First-principles data

Task: estimate the r²SCAN+rVV10 on rescaled r²SCAN geometries result for S trapped at a vacancy of Ta in TaN (space group P-6m2) (remark: not checked against measurements; the small cell strains the interstitial, raising its energy).
Answer: log10 of the vacancy concentration per host atom required to trap 50% of the S at 100 °C -57.7, log10 of the vacancy concentration per host atom required to trap 50% of the S at 400 °C -32.4 and log10 of the vacancy concentration per host atom required to trap 50% of the S at 800 °C -20.7